When a neutral Te vacancy (next to 3 Ge) in a sheet of GeBiSbTe4 (28-atom cell) is calculated with DFT-PBEsol (remark: doubtful), the electron affinity is 4.56 eV.

We ran DFT-PBE on a neutral Vac_Cd center in rhombohedral Cd₃ZnSSe₃ in R3m (32 atoms per supercell) (remark: doubtful: the moment doesn't fit the electron count, so bands are partly filled on this k-mesh) and found that its total magnetic moment per cell is 0.889 μ_B and its largest on-site spin moment is 0.139 μ_B.

We ran revPBE on a hexagonal CaFCl(11-20) slab in P6₃/mmc (film thickness 5.9 Å) and found that its ionization energy is 6.59 eV.

When a neutral Ir vacancy in Al2Ir in P4/mmm (24-atom cell) is calculated with PW91, the DOS near EF (about ±0.4 eV) is 0.361 states/eV per atom.

When monoclinic Sn₂Si₃Ge₅ in C2 is calculated with DFT-r2SCAN, the average distance between Sn and its 4 nearest neighbours is 2.629 Å.

When rhombohedral Li₂TaNbO₆ in R3 is calculated with HSE06@PBE, the theoretical energy gap is 5.44 eV.

When the (100) surface of MnP-type NiSi in Pnma (5.2 Å film) is calculated with DFT-PBEsol, the DOS near EF (about ±0.2 eV) is 0.728 states/eV per atom.

We ran DFT-PBE on a (001) surface slab of W₂Mo₅ (approx. thickness: 10 Å, orientation: {411} (parent cubic basis), substitution: Ta for outermost Mo) and found that its work function is 3.56 eV.